{"compound": "AlGaS₂Se", "space_group": "Cm, no. 8", "method": "rev-vdW-DF2", "remark": "doubtful: it includes the strain energy of another functional's geometry", "mixing enthalpy with respect to Cm GaAlS₃ and Cm GaAlSe₃ [meV atom⁻¹]": 1.051}